- Al4P2AsSb in Pmm2, at 1.5 GPa: GLLB-SC mean electron effective mass 0.29 electron masses
- YInF6 in P4/mmm, -1.5% biaxial strain in the (110) plane: DFT-PBEsol mean electron effective mass 0.57 electron masses
- ZrSi$_2$O$_6$ in C222, #21: DFT (LDA) mean electron effective mass 0.57 electron masses
- cubic barium titanium oxide in Pm-3m, #221, ε = +1.5% along [110], all other strain components zero: DFT-PBEsol mean electron effective mass 0.57 electron masses [observed: unstrained BaTiO3 (P4mm): electron mass 6.5 m_e]